First-principles data

crystal  symmetry  case  method  remark  result
the gas-phase dissociation CH2FCH2⁻ (in loosely held pieces) → CH2F⁻ + CH2  -  parent molecule: 2-fluoroethyl radical  ωB97M-V//ωB97X-D3(BJ)  not checked against measurements  ΔE_diss(0 K) 5.88 eV
amorphous WO3 with 4.1 OH per nm² (a model of tungsten's native oxide)  -  reaction MoCl5 → MoCl4* + Cl*, 1.46 nm² cell  HSE06-D3(BJ)//r2SCAN+rVV10  not checked against measurements; one patch of a glass that a learned potential made  reaction energy to the adsorbed products, relative to the separated reactants -1.06 eV
Al(CH3)* → Al* + CH3* on the Al/Co-terminated CoAl(110) surface  -  -  harmonic transition-state theory on optB88-vdW//rev-vdW-DF2  the same calculation in rev-vdW-DF2 missed its lab check on barriers  log10 of the forward rate coefficient in s⁻¹ at 200 °C -2.4; log10 of the forward rate coefficient in s⁻¹ at 300 °C 0.1; log10 of the forward rate coefficient in s⁻¹ at 400 °C 1.8; log10 of the backward rate constant in site⁻¹ s⁻¹ at 300 °C and unit coverages 6.9
4H-carborundum  -  substitutional chromium impurity at the silicon site, on the quasi-cubic site of Si, net spin 2 μB at charge 0 and 3 μB at charge -1  HISS + one-dimensional multiphonon theory with HSE06 coupling  from an extrapolated curve; such values missed their lab check badly, and real capture can be far faster  σ_n(T = 300 K) for direct multiphonon capture of an electron at a defect of charge 0 2.5e-17 cm²
gaseous MoCl5 in the saturated vapor over solid Mo2Cl10  -  molecular crystal, space group P-1, 1 formula unit per primitive cell  PBE0-D4//rev-vdW-DF2  the same calculation in rev-vdW-DF2 missed its lab check on differences between like compounds; melting and decomposition are ignored; the crystal has an imaginary mode; the crystal's vibrations may need more k-points; the crystal's electronic state is unsure  gas-phase mole fraction at the 1 Torr saturation temperature 1
CuHf4Si4  C2/m  r2SCAN structure, axes b < c < a  r2SCAN with spin–orbit coupling + Boltzmann transport with a constant relaxation time  the same calculation in r2SCAN missed its lab check on Hall coefficients for a constant mean free path  orientationally averaged weak-field ordinary Hall coefficient at 295 K 7.68 ×10⁻¹⁰ m³/C
pristine RuAl (110) facet  -  F atom (bonded to Al and Ru of the surface) of reacted WF6 (split into F4W (on Al and Ru) and 2 × F (on Al and Ru)), coverage 1.00 per nm²  PBEsol ΔSCF on r2SCAN+rVV10 geometries  its lab check passed, but had no case like this; other products may be lower  BE(F 1s) relative to the Fermi edge with single-line experimental calibration 684.28 eV
C-type yttrium sesquioxide  -  substitutional gallium impurity at the yttrium site, on the 8a site with 6 O neighbours at a mean 2.28 Å  DD-RSH-CAM  this charge state isn't settled  nearest-neighbor Ga-O distance (charge state 0) 2.10 angstrom; gallium displacement from the lattice site in the 0 charge state 0.01 angstrom; nearest-neighbor Ga-O distance (charge state -2) 2.55 angstrom; gallium displacement from the lattice site in the -2 charge state 0.02 angstrom
B-doped wurtzite Al0.67Sc0.33N with B on 2.08% of cation sites  -  stress-free, one quasi-random Al31Sc16BN48 cell, uniform polarization reversal through the layered hexagonal structure  DFT-LDA  not checked against measurements  energy barrier for polarization reversal 58.8 meV per formula unit; energy of the polarization-reversed state with respect to the starting state, for a fixed dopant arrangement 2.3 meV per formula unit
one Ti atom on free-standing monolayer 1H-MoS2 with a 21.8° tilt boundary of pentagons and heptagons, with Mo-Mo bonds  -  -  rev-vdW-DF2 on r2SCAN+rVV10 geometries  the same calculation in r2SCAN+rVV10 missed its lab check  binding energy at the most stable site, relative to the free atom (positive = bound) 6.01 eV; energy at the penetration transition state, referenced to the free atom -4.97 eV; ΔE at the most stable site, relative to an adatom on the defect-free sheet -3.30 eV; energy change from an adatom on the pristine sheet to the transition state for crossing the sheet -2.26 eV
the gas-phase dissociative ionization e⁻ + SiH3(OSiMe3) → SiH3 + OSiMe3⁺ (rearranged) + 2 e⁻  -  -  B2GP-PLYP-D3(BJ)//ωB97X-D3(BJ)  not checked against measurements  0 K thermochemical limit for the reaction 11.44 eV
amorphous In-Ga-Zn oxide (In:Ga:Zn = 1:2:1)  -  O atom (bonded to 3 In and 1 Zn; 2.97 Å from the defect) at interstitial H (charge +1; as a hydroxyl; nearest metals Zn at 2.4 Å, Ga at 2.4 Å, In at 2.4 Å, Ga at 2.8 Å and In at 2.8 Å)  r2SCAN meta-GGA  not checked against measurements; a learned potential made the glass; without the cell's charged background, about 0.2 eV higher per unit of positive charge; with the core hole its sign may differ  initial-state chemical shift of the O 1s binding energy from its mean in the defect-free film 0.27 eV; initial-state ΔBE(O 1s) vs. the same atom without the defect -0.01 eV
gallium mononitride  -  substitutional fluorine impurity at the nitrogen site, neutral, F relaxed off the site, like an interstitial beside a vacancy, 1e20 defects/cm³  r2SCAN + T-matrix and Boltzmann transport  this method missed its lab check; rough, as an atom is too loosely held to be harmonic  300 K lattice thermal conductivity k_⊥c 75.7 W/(m·K); κ_ph(300 K) along c 76.5 W/(m·K)
Ce-doped tetragonal ZrO2 (P42/nmc) with 12.5% of the cation sites substituted  -  stress-free, one quasi-random Zr28Ce4O64 cell  r2SCAN+rVV10  this method missed its lab check  energy relative to the polar o-phase (Pca2_1) 7.2 meV per formula unit
copper  Fm-3m  nitrogen in an interstitial position  r2SCAN + defect scattering theory  -  Δρ_0/c in the dilute limit 9.32 μΩ cm per at.%
pristine TiN (100) facet  -  C atom (bonded to H and 2 C; one of 3 alike) of intact adsorbed benzaldehyde, coverage 0.86 per nm²  RPBE ΔSCF on r2SCAN+rVV10 geometries  its lab check passed, but had no case like this  BE(C 1s) relative to the Fermi edge with single-line experimental calibration 284.62 eV
the gas-phase reaction MoOCl4 + B(OH)(OSiH3)2 → Mo(OB(OSiH3)2)(OH)Cl4  -  second reactant: a molecular model of boron's hydroxyl; surface modeled: silica  transition-state theory with Eckart tunneling on PW6B95-D3(BJ)//ωB97X-D3(BJ) (ωB97X-V for some structures)  not checked against measurements  log10 k at 100 °C (high-pressure limit, k in cm³ molecule⁻¹ s⁻¹) -31.2; log10 k at 200 °C (high-pressure limit, k in cm³ molecule⁻¹ s⁻¹) -28.1; log10 k at 300 °C (high-pressure limit, k in cm³ molecule⁻¹ s⁻¹) -26.0; log10 k at 400 °C (high-pressure limit, k in cm³ molecule⁻¹ s⁻¹) -24.5
a-InGaZnO (In:Ga:Zn = 1:3:6)  -  Zn atom (bonded to 5 O; 3.40 Å from the defect) at interstitial H (charge +1; as a hydroxyl; nearest metals Ga at 2.3 Å, Zn at 2.5 Å, In at 2.6 Å, In at 2.9 Å and Ga at 2.9 Å)  r2SCAN meta-GGA  such values missed their lab check; a learned potential made the glass  ⁶⁷Zn quadrupolar coupling constant C_Q 19.0 MHz; asymmetry parameter η of the electric field gradient tensor 0.69
V_O containing one H in amorphous In_5Ga_1Zn_6O_x  -  mean over sites, Fermi level at the conduction band minimum, against ½O2 and ½H2  HSE06 (relaxed in HSE06)  a learned potential made the glass; not checked against measurements; some of its traps are shallow in r2SCAN, and may ionise in a larger cell  formation energy of the defect in the -1 charge state 4.59 eV
breakdown of SiCl2(CH3)2 already adsorbed on tungsten (110) into SiCl2CH3* and CH3*  -  -  harmonic transition-state theory on r2SCAN+rVV10//rev-vdW-DF2  the same calculation in rev-vdW-DF2 missed its lab check on barriers; a lower path, on which other bonds change too, may exist  log10 of the forward rate coefficient in s⁻¹ at 200 °C 5.5; log10 of the forward rate coefficient in s⁻¹ at 300 °C 6.6; log10 of the forward rate coefficient in s⁻¹ at 400 °C 7.3; log10 of the backward rate constant in site⁻¹ s⁻¹ at 300 °C and unit coverages -8.8; log10 of the reaction probability per incident gas molecule at 300 °C -2.8
β-trisilicon tetranitride  -  carbon in an interstitial position, net spin 1 μB at charge -1 and 0 μB at charge -2, in a metastable form at charge -2  HISS  one vibration describes it poorly; from an extrapolated curve; such barriers missed their lab check, and real ones can be far lower  classical hole trapping barrier from configuration-coordinate potential energy curves, defect charge -2 before capture 2.14 eV
interstitial C near the interface of SiO2 on 4H-SiC(11-20)  -  0.9 Å into the amorphous SiO2 from interface 1, bonded to 1 C + 2 Si at charge +2, bonded to 1 C + 2 Si at charge -2  HSE06 hybrid DFT  one site in one model; includes a wider rearrangement of the stack; the defect moves or rebonds away from this site; this method missed its lab check  effective correlation energy U (negative for negative-U behavior), charge state 0 1.53 eV
first intermediate in the aqueous cleavage of the Ge-O bond of GeF3-OSiH3 (a cluster model of SiGe's oxide) by HF  -  3 further explicit waters, etchant at 1 mol/L, associative path; at this point: adduct  B3LYP-D4/C-PCM  -  germanium–oxygen separation along the bond to the leaving group 1.779 angstrom
amorphous In-Ga oxide (In:Ga = 3:1)  -  O atom (bonded to 3 In; to 4 In without the defect; 2.81 Å from the defect) at an O vacancy holding one H (charge -1; as H on metal; the missing O was bonded to 1 In and 2 Ga; nearest metals Ga at 1.8 Å, In at 2.0 Å, Ga at 2.7 Å, Ga at 3.0 Å and Ga at 3.5 Å)  LAK on r2SCAN geometries  such values missed their lab check; a learned potential made the glass; it may ionize in a larger cell; metals trap two of the electrons, and in HSE06 such forms are almost never as stable as charge +1  NQCC C_Q for ¹⁷O 2.96 MHz